Cd3Be3Se5Te (space group P3m1); r2SCAN; ρ$_{calc}$ 5.174 g/cm³; mean nearest-neighbour distance 2.379 angstrom; lattice constant a 4.019 angstrom; cell parameter along the c axis 20.34 angstrom; mean bond length between the Be site and its 4 nearest neighbours 2.377 angstrom
Cu3Au-type ZrPt$_3$, +0.75% isotropic strain within the (001) plane; r2SCAN; ρ$_{calc}$ 17.14 g/cm³; mean nearest-neighbour distance 2.844 angstrom; shortest Pt–neighbor distance in the first coordination shell 2.844 angstrom; maximum distance from Pt to its first-shell neighbors 2.865 angstrom; relative change in the (001) interplanar spacing -0.752 %
full-Heusler Sr$_2$AuBi; r2SCAN; ρ$_{calc}$ 7.622 g/cm³; mean nearest-neighbour distance 3.452 angstrom; lattice constant a 7.971 angstrom; mean bond length between the Bi site and its 8 nearest neighbours 3.452 angstrom
Mg$_2$Pt$_3$Zn$_3$ (space group Amm2, #38); r2SCAN; ρ$_{calc}$ 11.24 g/cm³; mean nearest-neighbour distance 2.654 angstrom; lattice constant a 2.821 angstrom; unit cell dimension b 12.18 angstrom; cell parameter along the c axis 7.142 angstrom; mean bond length between the Pt site and its 12 nearest neighbours 2.762 angstrom